Calculated properties

copper molybdenum oxide (Cu₃MoO₆) (space group Pa3̄) by r2SCAN => shear modulus of elasticity 55 GPa, Young's modulus E 145 GPa
DyFe2B6 (space group Immm) by r2SCAN => shear modulus of elasticity 170 GPa, Young's modulus E 403 GPa
lutetium ruthenium silicide (LuRuSi₃) (space group Cmmm) by r2SCAN => bulk modulus B 103 GPa
AlInTe₂I₂ (space group Pc) by HSE06 => computed minimum direct band gap 2.11 eV, computed electronic band gap Eg with SOC included 1.76 eV
Na2TaNbO4 (space group P-6m2), temperature: 300 by HSE06 => average isotopically pure lattice thermal conductivity at 300 K (BTE, HSE06) 31.66 W/(m K), fraction of the scattering of heat-carrying phonons arising from four-phonon (4ph) processes in an HSE06 Boltzmann transport calculation at 300 K 7.6 %, Λ50 at 300 K (phonon BTE, HSE06) 50.9 nm
GeSi₂ (space group R3̄m) by r²SCAN, Reuss's bound at 300 K => r2SCAN-calculated K_Reuss at 300 K 86.6 GPa
Be₅Se₄S (space group I4̄m2), temperature: 300 by r²SCAN+rVV10 => highest principal lattice thermal conductivity (LTC) at 300 K from an r2SCAN phonon BTE calculation 75.74 W/(m K), isotopically pure average lattice thermal conductivity at 300 K (r2SCAN, BTE) 99.03 W/(m K), relative weight of four-phonon processes in the scattering of heat-conducting phonons at 300 K (r2SCAN Boltzmann transport) 5.3 %, phonon mean free path at 50% cumulative lattice thermal conductivity at 300 K (BTE, r2SCAN) 143.3 nm, κph,a (300 K, r2SCAN BTE) 75.74 W/(m K), κL along b at 300 K (r2SCAN, phonon BTE) 75.74 W/(m K)
ordered inverse spinel SnMg₂O₄ (space group P4₁22), carriers: electrons by HSE06 with spin-orbit coupling where it matters => electron effective mass 0.35 mₑ